Computed values

Fm-3m HoS(100) on P-4m2 Ga2AsP(001) [zincblende (100)] was studied in r2SCAN+rVV10, where its closest atomic contact across the interface equals 2.88 angstrom and its interfacial dipole equals -2.03 eV. Within r2SCAN, Ni2P on 4H-SiC(0001) is found to have an interfacial energy of 1.41 J/m². Within r2SCAN+rVV10, Pnna GeAsSe(001) on Ia-3 Dy2O3(110) is found to have an interface separation energy of 0.46 J/m², a closest atomic contact across the interface of 1.83 angstrom and an interfacial dipole of 1.05 eV. Within r2SCAN+rVV10 with HSE06 band edges, PtCoO2 (0001) on a hexagonal BN (0001) substrate (remark: this method failed a lab check: a barrier's change between two metals on one substrate) is found to have an n-type Schottky barrier height of 2.41 eV and a p-type Schottky barrier height of 3.11 eV.